First-principles data

formula; space group; case; theory; remark; result
HfSiO4; I41/amd; B on Si's site next to a vacancy of O, charge +2, spin 1/2, about Cs symmetry, nucleus: B with 3 O at 1.34 to 1.41 Å, part of the defect, 1.41 Å from the atom with the most spin; r²SCAN on HSE06 geometries; -; "CQ(¹¹B) 3.22 MHz; site spin magnetisation (Voronoi-cell integration) -0.020 electrons"
orthorhombic disilicon dinitride oxide; Cmc2₁, #36; cobalt at the silicon position, charge -1, spin 2, about C1 symmetry, nucleus: Si with 1 O at 1.59 Å and 3 N at 1.73 to 1.74 Å, 3.16 Å from the atom with the most spin; PBEsol on HSE06 geometries; -; site spin magnetisation (Voronoi-cell integration) 0.018 electrons
reaction Si3H8* → SiH3SiHSiH3* + H* on Si-terminated tetragonal MoSi2(112) precovered with 3.6 (Cp) per nm²; -; 1.65 nm² cell; r²SCAN+rVV10//rev-vdW-DF2; "the same calculation in rev-vdW-DF2 missed its lab check on clean surfaces' barriers; the layer rearranges into a higher form than its reference, and a lower one may exist; the barrier may be too high, as the path starts above the reactants' lowest state; the search may have missed a lower arrangement of the layer"; reverse barrier referenced to the products adsorbed separately 1.08 eV
bixbyite yttrium oxide; -; iridium at the yttrium position, on the 8a site with 6 O neighbours at a mean 2.28 Å; DFT-r2SCAN; "the spin is unsure; this charge state isn't settled"; m_loc(Ir), q = -3, PAW-sphere projection 0.85 μB